Crystal	Symmetry	Case	Method	Remark	Surface energy γ [J/m²]
(001) Zr2Sn2SbTe surface	P4/nmm	-	DFT-r2SCAN	-	0.36
NiScGa15Sn7O40	Pm	(101) surface, no spin	DFT-r2SCAN	-	1.12
(112) Bi8PdO8Br12 surface	C2/m	-	r2SCAN+rVV10	may be polar	0.42
Y-Zr-Re-Os compound YZrRe3Os	P63mc	(20-23) slab	DFT-r2SCAN	-	2.79
(100) Sc3Zr4Ir4Cu3Sn3Sb4 surface	C2	-	DFT-r2SCAN	may be polar	1.66
W-Ir compound WIr	Pnma	(210) slab	DFT-r2SCAN	-	3.11
Al3MoO6	R32	(0001) surface	r2SCAN+U	-	1.62
Sc3C2 (scandium carbide)	C2/m	(11-2) slab	DFT-r2SCAN	-	1.20
Y-Zr-Re-Os compound YZrRe2Os2	P3m1	(10-11) slab	DFT-r2SCAN	-	2.51
(010) dicalcium aluminate surface	Pbam	-	DFT-r2SCAN	-	0.91
Rh-Pd-Zn-In compound Rh2Pd6ZnIn7	Fd-3m	(331) slab	r2SCAN+rVV10	-	1.36
Y2Mo3O12	C2/c	(021) surface	DFT-r2SCAN	perhaps lowered by a distortion	0.58